Calculated properties

formula & system & theory & remark & result \\
\hline
m-HfO2 (-111) slab in vacuum (P21/c, 6 cation layers) & bare, doped with 1 Al for Hf and 1 interstitial H per 44 Å² cell, dopants in the outermost cation layer & one-shot HSE06 on r²SCAN+rVV10 orbitals and geometries & not checked against measurements & Al doping energy ΔE with uptake of corundum Al2O3 and H2O and release of m-HfO2 -0.128 eV per Al \\
freestanding (101)-oriented tetragonal ZrO2 (P42/nmc) thin film with a thickness of 6 cation layers & indexed on a 3.6 × 3.6 × 5.2 Å cell, bare, doped with 1 Al for Zr and 1 interstitial H per 45 Å² cell, dopants in the second cation layer & one-shot HSE06 on r²SCAN+rVV10 orbitals and geometries & not checked against measurements & Al doping energy ΔE with uptake of corundum Al2O3 and H2O and release of m-ZrO2 0.817 eV per Al \\